| formula | symmetry | system | theory | remark | result |
|---|---|---|---|---|---|
| Sr16Rh8Ta7PO48 | I4/m, tetragonal | (1 0 1)-oriented surface | r²SCAN | may be polar | surface energy 1.5 J/m² |
| SrAg6Sn2 | P4/mmm | - | r²SCAN | - | density 8.13 g/cm³; energy above competing phases 37 meV/atom; cohesive energy 3.01 eV/atom; states at Fermi level 0.27 per eV per atom |
| Ir8As23Se | Pm, monoclinic | - | r²SCAN | - | volume 19 Å³ per atom |
| ZnIn2SnN4 | I-42m | - | r²SCAN | - | formation energy -0.1 eV per atom |
| rock-salt MgS | - | - | a fit to the RPA's screening (on r2SCAN's bands) | - | inverse range of the screening 1.28 Å⁻¹ |
| AgIn(SeO4)2 | C2/m, monoclinic | (1 1 -2)-oriented surface | r²SCAN | - | surface energy 0.5 J/m² |
| stannite Cu2HgGeS4 | - | (0 0 1)-oriented surface | r²SCAN | - | adsorption energy of whole H2O in r2SCAN -0.42 eV |
| HfGeS3 | Pnma, orthorhombic | - | HSE06+D3 | - | calculated least direct gap 1.58 eV; calculated band gap with spin-orbit coupling 1.56 eV; density 5.31 g/cm³; energy above competing phases 14 meV/atom |
| Ba3Lu2O6 | I4/mmm | interstitial Zn | r2SCAN, against HSE06's band edges | - | defect's donor level, below the conduction-band bottom 0.51 eV; defect's deepest level, from the nearer band edge 0.51 eV |
| ScAsTe | P4/nmm, tetragonal | - | r2SCAN+rVV10 | - | shear modulus 41 GPa; Young's modulus 104 GPa |
| YGaN2 | Pna2_1, orthorhombic | - | HSE | - | formation energy -1.0 eV per atom |
| zinc-blende GaN | - | (1 1 0)-oriented surface | r²SCAN | - | surface energy 2.0 J/m² |